We ran r2SCAN+U on CuNi2(PO4)2 in P-1 and found that its density is 4.33 g/cm^3.

We ran DD-r2SCANH with spin-orbit coupling on Hg2InGa3Te8 in P-4 and found that its minimum direct energy gap less the fundamental gap with the dielectric-dependent hybrid DD-r²SCANH is 0.00 eV.

When CsCoCl3 in P6_3/mmc is calculated with r2SCAN+U+rVV10, the net magnetic moment μ is 0.0 μB/atom.

We ran HSEsol on Tl2ZrO3 in Cmcm and found that its net magnetic moment μ is 0.0 μB/atom.

When BaMn(SO4)2 in P321 is calculated with DFT-r2SCAN, the density is 3.70 g/cm^3, the energy above the lowest-energy combination of other phases is 17 meV per atom and the cohesive energy Ec is 4.90 eV atom⁻¹.

When BaIr2B2 in Fddd is calculated with DFT-PBE, the ΔEf is -0.5 eV atom⁻¹.

When FrPbI3 in Cmcm is calculated with the RPA on the volume (on PBEsol's orbitals), the equilibrium volume V0 within the random phase approximation (RPA) is 45.59 Å3/atom.

When Mg2AsI in R-3m is calculated with DFT-r2SCAN, the ΔEf is -0.9 eV atom⁻¹.

We ran r2SCAN+rVV10 on CdSc2Se4 in P-3m1 (spin-restricted) and found that its density is 4.74 g/cm^3 and its cohesive energy Ec is 4.48 eV atom⁻¹.

When Ca4BiBr5 in C2/m is calculated with DFT-HSE06, the theoretical band gap Eg is 1.8 eV.

We ran r2SCAN+rVV10 on BaPbP2S6 in P2_1 and found that its net magnetic moment μ is 0.0 μB/atom.

When KBrF2 in P4/mmm is calculated with r2SCAN+rVV10, the net magnetic moment μ is 0.0 μB/atom.